We ran HSE06 on Ta3MoSnP3 in Amm2, no. 38 (at the lattice parameters of Ta3MoAsP3) and found that its DOS near E_F (about ±0.2 eV) is 0.293 states/eV per atom. We ran WC on TaZnAl2 in I-4m2, no. 119 and found that its DOS near E_F (about ±0.2 eV) is 0.348 states/eV per atom and its average v_F is 5.441 10⁵ m/s. We ran HSE06 on NbMo2Ir in Ama2 and found that its DOS near E_F (about ±0.2 eV) is 0.731 states/eV per atom. We ran N12 on PtCo4Pd in P2/m, no. 10 (at the lattice parameters of MnCo4Pd) and found that its DOS near E_F (about ±0.2 eV) is 0.884 states/eV per atom, its spin polarisation of the electronic states near the Fermi level is -60.76 % and its largest on-site spin moment is 1.681 Bohr magnetons. When InAl3N3Sb in P3m1, no. 156 is calculated with r2SCAN, the DOS near E_F (about ±0.2 eV) is 0.135 states/eV per atom. When AuCu2AsTe4 in I-42m, no. 121 is calculated with PBEsol+D3, the DOS near E_F (about ±0.2 eV) is 0.351 states/eV per atom. When WRu3Al2 in P4/mmm is calculated with LDA, the DOS near E_F (about ±0.2 eV) is 0.548 states/eV per atom. When Nb3C in Cmcm is calculated with optB86b-vdW, the DOS near E_F (about ±0.2 eV) is 0.484 states/eV per atom.